Computed values

[r2SCAN+rVV10] perovskite SrTiO3 with 1 Ca for Sr and 1 Zr for Ti in 8 formula units, one quasi-random cell, stress-free, space group P1 (remark: not checked against measurements): ECoN(Ca) = 9, largest calcium shift from the ideal position = 0.24 Å, average Ti–ligand bond length = 1.947 Å, minimum Ti bond distance d_min = 1.868 Å, ECoN(Ti) = 5.7, largest titanium shift from the ideal position = 0.14 Å
[r2SCAN+rVV10] perovskite SrTiO3 with 1 Ca for Sr and 1 Hf for Ti in 8 formula units, one quasi-random cell, stress-free, space group P1 (remark: not checked against measurements): ECoN(Ca) = 9.1, largest calcium shift from the ideal position = 0.22 Å, average Ti–ligand bond length = 1.948 Å, minimum Ti bond distance d_min = 1.873 Å, ECoN(Ti) = 5.8, largest titanium shift from the ideal position = 0.13 Å